1. Nb6InS8 in P3, neutral S-on-Nb antisite (site 1 of 2), 30-atom cell: HSE06 density of states within about 0.4 eV of the Fermi energy 0.222 states/eV per atom
2. Cd2Hg2S3Te in Pm, No. 6, neutral Hg-on-Te antisite (HgTe), 32-atom supercell: HSE06 computed maximum bandgap in the neighbourhood of the Fermi energy 0.841 eV, computed E_LUMO − E_HOMO 0.841 eV
3. Ni7GaP2 in I4/mmm, (100) surface, 3.6 Å film: WC density of states within about 0.2 eV of the Fermi energy 0.922 states/eV per atom
4. YCuO3 in Pbcm, (010) surface, 18.2 Å film: r2SCAN surface energy γ 1.21 J m-2
5. In5AlN5As in P3m1, No. 156, substitutional Ge on the Al site (GeAl), substituted fraction x = 1/4: HSE12 (remark: doubtful) total magnetic moment per cell 1 Bohr magnetons
6. Ni2AuAgSn4 in C2/m: r2SCAN atomic volume 19.6 Å^3/atom
7. TaW7 in Pm-3, Mn substituting for W (14-fold site), 7.14% Mn: revTPSS density of states within about 0.4 eV of the Fermi energy 0.559 states/eV per atom
8. LaTlI in P-3m1, No. 164: HSEsol computed band gap 0.51 eV
9. EuZn2Sn2 in P4/nmm, No. 129, (100) slab, 4.5 Å thick film: PBEsol+SOC surface energy γ 0.71 J m-2
10. triclinic CuWO4 in P-1, In substituting for W, 1 in 4: HSE06 (remark: not the ground state) substitution energy 8.82 eV
11. BaSr2Ag3O6 in C2/m, No. 12: PBEsol (remark: doubtful: it relaxed to a cell whose proportions differ from the given one's by over 8%) bulk modulus K 102 GPa
12. Fe5Si3 in I4/mcm, No. 140, substitutional As on the Si site (AsSi) (next to 8 Fe and 2 Si), substituted fraction x = 1/12: PBEsol a-axis lattice constant 8.752 angstrom, lattice parameter c 4.580 angstrom, ⟨dNN⟩ (dopant site, 10-fold coordination) 2.362 angstrom, ΔV/V (per-atom volumes) 0.870 %
13. MnRhSb in F-43m, (110) surface, 4.2 Å film: PBEsol+SOC density of states within about 0.2 eV of the Fermi energy 0.706 states/eV per atom, largest local magnetic moment (spin contribution) 3.896 Bohr magnetons, highest atom-resolved orbital moment mL in absolute value 0.021 Bohr magnetons
14. hP12-WB2 in P6_3/mmc, No. 194, substitutional Co on the W site (CoW), substituted fraction x = 1/16: r2SCAN (remark: doubtful) substitution energy 1.30 eV
15. Pb3Cd3S5Se in P1, No. 1, neutral Se self-interstitial (Se_i), supercell size: 24 atoms, reference: pure elements: PBEsol E_form 1.53 eV
16. ZnCN2 in R-3m, No. 166, (10-10) slab, 9.3 Å thick film: r2SCAN surface energy γ 0.94 J m-2